Computed values

With r²SCAN+D3(BJ), we obtain for SiSeS (Pbcm) (67% unlike-species pairs, Pbcm ordering) a configurational energy relative to the ordered Pbcm structure containing 33% unlike pairs of 1.934 meV atom⁻¹.